Simulation summary

Q: What does PBEsol on HSE06 geometries give for the model's 2 O atoms bonded to two Al in the amorphous Al2O3 in a stack of non-crystalline Al₂O₃ layer over a non-crystalline InGaZn₄O₇ underlayer (remark: atoms' shifts narrowly missed their lab check; one small model of the interface; includes this model's interface dipole)?
A: The average initial-state binding-energy shift ΔE_B of the O 1s level from its mean in the interior of the amorphous InGaZn₄O₇ is -1.53 eV, the lowest initial-state O 1s BE shift with respect to the average line position inside the a-InGaZn₄O₇ is -2.13 eV and the highest initial-state O 1s binding energy shift with respect to the average inside the a-InGaZn₄O₇ is -0.93 eV.

Task: estimate the scalar-relativistic ωB97M-V result for the isolated neutral Mn–Kr diatomic system (state: lowest found, energy reference: free atoms) (remark: not checked against measurements).
Answer: interaction potential at an internuclear distance of 1.2 Å 52.09 eV, interaction potential at an internuclear distance of 1.3 Å 35.31 eV, interaction potential at an internuclear distance of 1.4 Å 24.30 eV, interaction potential at an internuclear distance of 1.5 Å 16.88 eV, interaction potential at an internuclear distance of 1.6 Å 11.93 eV and interaction potential at an internuclear distance of 1.8 Å 5.941 eV

Q: What does rev-vdW-DF2 give for HI(ads) + O(ads) → OH(ads) + I(ads) on Al/Ir-terminated IrAl(110) (remark: not checked against measurements)?
A: The surface reaction energy ΔE, each adsorbate in its own cell is -1.40 eV.

Task: estimate the LC-ωPBE-D3(BJ)/SMD//B3LYP-D4 with no outer waters result for the aqueous conversion of [Y(HO2)(OH)(H2O)5]⁺ (distorted dodecahedral, singlet, ligand bound by 1 O and 1 OH, protonated at coordinated O) to [Y(HO2)(OH)(H2O)4]⁺ (pentagonal bipyramidal, singlet, ligand bound by 1 O and 1 OH, protonated at coordinated O) (balanced by liquid water; ligand, in any protonation state: peroxide) (remark: not checked against measurements).
Answer: standard-state Gibbs free energy change (25 °C) -8.3 kJ mol⁻¹

Task: estimate the detailed balance with unit sticking on r2SCAN+rVV10//rev-vdW-DF2 result for TiF₄ adsorbed on the Al-terminated Al₃Ti(110) surface (remark: the same calculation in rev-vdW-DF2 missed its lab check on binding energies).
Answer: log10(k_d/s⁻¹) for desorption at 200 °C -10.3, log10(k_d/s⁻¹) for desorption at 300 °C -5.5 and log10(k_d/s⁻¹) for desorption at 400 °C -2.1

Q: What does r2SCAN + SOC give for tetragonal niobium tetratelluride in P4/mcc, No. 124 (r2SCAN-optimized geometry) (remark: without dispersion, so weakly bound layers or chains may lie too far apart)?
A: The ρ₀λ product along a (constant mean free path approximation) is 77.5 ×10⁻¹⁶ Ω m², the ρ₀λ product along c (constant mean free path approximation) is 23.3 ×10⁻¹⁶ Ω m² and the resistivity scaling figure of merit ρλ (constant-λ approximation, from orientation-averaged σ) is 43.7 ×10⁻¹⁶ Ω m².

Q: What does B3LYP-D4/C-PCM with 12 explicit outer waters give for [SnCl₃(OH)₃]2− in water (octahedral, S = 0)?
A: The average first-shell Sn–Cl distance is 2.534 Å, the average Sn–OH bond length is 2.058 Å, the number of H-bonds donated to outer-shell waters is 3 and the n_HB accepted from outer-shell waters is 9.

Q: What does ωB97X-D3(BJ) give for the gas-phase reaction Al(CH3CH(CH3)O)(CH3)2 + cyclo[OSiH2OSiH2] → Al(OSiH2OSiH2CH3)(CH3CH(CH3)O)(CH3) (second reactant: a molecular model of a siloxane ring of two Si; surface modeled: silica)?
A: The entropy of activation at 298 K and 1 bar (singlet pathway, from separated reactants) is -208.3 J/(mol K) and the ΔZPE‡ (singlet, relative to separated reactants) is 9.4 kJ mol⁻¹.